Computed values

crystal, system, functional, remark, O K-edge XANES onset energy at σ = 0.25 Mb [eV], O K-edge XAS centroid (528–548 eV) [eV], O K-edge XAS peak position (1st of 3 peaks) [eV], O K-edge absorption peak energy (2nd of 3 peaks) [eV], oxygen K-edge NEXAFS peak position (3rd peak out of 3) [eV]
amorphous InGaZnO4 (cooled at 270 K/ps), "O atom (neighbours Ga at 1.85 Å (which has 4 O), Ga at 1.96 Å (4 O), Zn at 2.00 Å (4 O); 2.29 Å from the defect) at an O vacancy (charge +2; the missing O was bonded to 1 In, 1 Ga and 1 Zn; nearest metals In at 1.9 Å, Zn at 2.0 Å, Ga at 2.5 Å, Ga at 3.1 Å and Ga at 3.3 Å), 1 eV broadening, energy scale calibrated to ZnO's measured peak", LAK with a full core hole on r2SCAN geometries, such values missed their lab check; a learned potential made the glass, 532.30, 538.55, 534.3, 541.9, 544.7